Simulation summary

Formula, Space group, Case, Theory, Remark, Result, measured
CuAl2-type In₂Ag, -, "Cd on the Ag site (CdAg), 25% Cd-doped", vdW-DF3-opt1, -, density of states within about 0.4 eV of the Fermi level 0.394 states/eV per atom, -
hafnium gallium nitride (Hf₃GaN), Cmcm, "(110) face, 12.7 Å slab", PET-OMAD-S (machine-learned potential), -, surface energy 2.12 J/m2, -
strontium cobalt ruthenium germanide (SrCoRuGe₂), I4̄m2, -, DFT (LDA), -, density of states within about 0.2 eV of the Fermi level 0.508 states/eV per atom, -
HfBr₂I₂, P2/c, "neutral missing Hf atom (VHf), relative to the pure elements, supercell of 30 atoms", r2SCAN+rVV10, doubtful: it includes the strain energy of another functional's geometry, defect formation energy 8.23 eV, -
rutile-type iridium oxide, -, "vanadium on the Ir site, 1 of 8 replaced", r2SCAN+rVV10, doubtful, net spin moment of the cell 1.55 μB, -
Sc₂Zr₃Ni₂ intermetallic, C2/m, "(110) face, 9.3 Å slab", DFT (r2SCAN), -, mean distance to the nearest neighbour 2.532 Å; distance between the film's outermost nuclei 8.209 Å; shortest distance between two atoms 2.460 Å, -
Ca3Pd, -, "(010) film, about 10 Å thick, with Ba for the outermost Ca", hybrid DFT (HSE06), doubtful: this k-mesh is coarse for a metal, work function 2.26 eV, -
Mg3Pd2Ag3, P-62m, -, optB88-vdW, doubtful: it includes the strain energy of another functional's geometry, energy of formation -0.32 eV/atom, -
Ag₃AsSe₄, P4̄3m, "Ge on the As site (GeAs), 1 of 4 replaced", optB86b-vdW, -, density of states within about 0.4 eV of the Fermi level 0.467 states/eV per atom, -
titanium molybdenum antimonide (Ti₂MoSb), P4/mmm, -, DFT-PBEsol, -, elastic constant C13 99.70 GPa; elastic constant C33 301.0 GPa; elastic constant C44 70.24 GPa; Poisson's ratio (Hill average) 0.311; longitudinal speed of sound in a polycrystal 5.666 km/s; transverse speed of sound in a polycrystal 2.970 km/s, -
MnNi3Ga, C2/c, "(110) surface, 7.8 Å film", PET-OMat-S (machine-learned potential), -, surface energy 1.95 J/m2, -
Zn3P2O8, P-1, -, DFT (r2SCAN), -, lattice constant a 4.938 Å; lattice constant b 5.147 Å; lattice constant c 6.496 Å; density 4.409 g/cm³; mean distance to the nearest neighbour 1.635 Å; mean distance from P to its 4 nearest neighbours 1.541 Å, Zn3P2O8 (monoclinic): density = 4 g/cm³ (288 K)
tungsten cobalt nickel silicide (WCo₄NiSi₉), R3m, "neutral missing Si atom (VSi) (site 5 of 9), 45-site supercell", HISS, -, density of states within about 0.4 eV of the Fermi level 0.199 states/eV per atom, -
Co4Cu, I4/m, -, DFT-PBEsol, -, computed band gap 0.00 eV, -
KAt, Fm-3m, "(001) surface, 14.4 Å film", r2SCAN+D3(BJ)-ATM, -, surface energy 0.15 J/m2, -
yttrium cobalt silicide (YCo₂Si₂), I4/mmm, "(100) face, 5.7 Å slab", DFT-PBEsol, -, work function 4.24 eV, -
Ti3PdNi2, P4/mmm, -, hybrid DFT (HSE06), doubtful: it includes the strain energy of another functional's geometry, energy of formation -0.35 eV/atom, -
Pb5Se2Te3, Immm, "(100) surface, 8.9 Å film", DFT-PBEsol, "doubtful: the cells may differ in a second way, such as a distortion that only some of them made, so their differences needn't come from the stated change", electron affinity 3.90 eV, -
CsKZnSn, Ama2, "(010) surface, 12.3 Å film", hybrid DFT (HSE06), -, electron affinity 2.26 eV, -
LaRuSn intermetallic, C2/m, "(001) face, 9.9 Å slab", hybrid DFT (HSE06), doubtful: it includes the strain energy of another functional's geometry, surface energy 0.77 J/m2, -
Zn₃HgS₃Te, Cm, "In on the Hg site (InHg), 1 of 4 replaced", hybrid DFT (HSE06), doubtful, computed widest gap near the Fermi level 0.328 eV, -
CuAsF5, C2/c, -, HSE06+D3(BJ), -, net spin moment of the cell 4 μB; largest spin moment on one atom 0.840 μB, -
Zn₃Cd₂Se₂Te₃, Cm, "(010) face, 4.3 Å slab", hybrid DFT (HSE06), -, surface energy 0.22 J/m2, -
Ti₅Nb₅Mo₂ intermetallic, C2/m, -, DFT (r2SCAN), -, density of states within about 0.4 eV of the Fermi level 1.361 states/eV per atom, -